Simulation summary

compound; space group; case; functional; remark; result; measured
HgAg4As2; R-3m; -; PET-OMat-S (machine-learned potential); -; "elastic tensor component C11 41.17 GPa; elastic tensor component C12 121.2 GPa; elastic tensor component C13 51.41 GPa; elastic tensor component C33 55.95 GPa; elastic tensor component C44 -33.28 GPa"; -
CsInBiH; P3m1; -; r2SCAN meta-GGA; -; E_form -0.36 eV/atom; -
Cr2Ir3Pt3; Fmmm; on the lattice of Cr2Co3Ir3; HSE06 hybrid DFT; doubtful: it relaxed to a cell whose proportions differ from the given one's by over 8%; net spin moment 0.58 Bohr magnetons per atom; -
Co2AgAl3; P3m1; in the Co2CuAl3 lattice; DFT (PBEsol); -; net spin moment 0.49 Bohr magnetons per atom; -
ordered TiS1.5Te0.5; P3m1; -; HSE12s; -; density of states within about 0.2 eV of the Fermi energy 0.238 states/eV per atom; -
Na4TaNb3N8; P-4; -; r2SCAN meta-GGA; -; E_form -1.05 eV/atom; -
Mg2AgGaSeO3; Cm; -; r2SCAN meta-GGA; -; "density 4.918 g/cm^3; average nearest-neighbor distance 2.018 Å; a-axis lattice constant 7.267 Å; unit-cell parameter b 7.769 Å; length of lattice vector c 5.334 Å; angle β between the conventional lattice vectors a and c 127.6 °"; -
Ni5In2Bi; I4/mmm; -; HSE06 hybrid DFT; -; computed bandgap energy 0.00 eV; -
HfSn2SiO8; Pmmm; -; HSE06 hybrid DFT; -; "density 7.123 g/cm^3; average nearest-neighbor distance 1.943 Å; a-axis lattice constant 6.158 Å; unit-cell parameter b 6.519 Å; length of lattice vector c 6.643 Å"; -
auric chloride; P21/c; (001) biaxial strain, ε = +3%; r2SCAN+D3(BJ); -; computed bandgap energy 1.41 eV; -
Ti2Cr2C3; R3m; -; mBEEF; doubtful: it includes the strain energy of another functional's geometry; E_form -0.27 eV/atom; -
rhombohedral Sb2Te3; R-3m; +2.4% shear strain between [11-20] and [1-100]; M06-SX; -; computed bandgap energy 0.47 eV; unstrained Sb2Te3 (R-3m): band gap 0.3 eV (300 K)
V2FePtNi4Pd4; P1; -; HSE06 hybrid DFT; doubtful: the cell isn't fully relaxed; V/N 13.8 A^3/atom; -
Nb3VSe10; Pm; +2% biaxial (001) strain at constant perpendicular cell length; r2SCAN+D3(BJ); -; "average nearest-neighbor distance 2.384 Å; shortest Nb nearest-neighbour distance 2.278 Å; largest Nb–ligand distance in the first coordination shell 2.882 Å"; -
Cs6O2ClBr; Cmmm; -; r2SCAN meta-GGA; -; V/N 37.2 A^3/atom; -
SiCN2; Pmn21; -; r2SCAN+D3(BJ); -; V/N 8.9 A^3/atom; -